monoclinic BiSbSeTe2 (space group C2/m), nanosheet, thickness 1 layer | HSE06@PBE | valence band maximum below the vacuum level 5.31 eV
monoclinic In2HfSiO7 (space group Cm) | GGA-PBEsol | ρ_calc 6.120 g/cc | nearest-neighbor distance averaged over all atoms 1.832 Å | lattice parameter a 6.598 Å | lattice parameter b 8.814 Å | lattice constant c 5.211 Å | conventional-cell β 101.0 degrees
pyrargyrite Ag3SbS3 (space group R3c), Bi substituting for Sb, 1 in 4 | PBE+D3 (remark: doubtful: it includes the strain energy of another functional's geometry) | ΔE_sub 0.02 eV
α-quartz silica, B-on-Si substitution (B_Si), doped with 16.7% boron | HSE06 | theoretical width of the largest electronic gap close to E_F 6.202 eV | theoretical occupied-unoccupied gap 0.939 eV | total spin moment m_s of the cell 1 Bohr magnetons | maximum site-projected spin moment 0.278 Bohr magnetons [experimental value: undoped SiO2 (quartz, P3121): band gap 9.0 eV (approximate)]
C15 YRh2, neutral Rh on the Y site (Rh_Y), in the rhodium-rich limit, using a cell of 24 atoms | GGA-PBE (remark: doubtful: it includes the strain energy of another functional's geometry) | ΔE_f 0.08 eV
rhombohedral Mg3ZnO4(11-20) surface (space group R-3m), 4.5 Å slab | r²SCAN | electron affinity (EA) 3.26 eV
Sn2SbCl (space group R-3m), (11-20) surface, 9.0 Å film | WC | valence band maximum below the vacuum level 4.08 eV
rhombohedral InB3P2Sb2(11-20) surface (space group R3m), 3.7 Å slab | PBE+D3(BJ) (remark: doubtful: it includes the strain energy of another functional's geometry) | surface formation energy 0.77 J m-2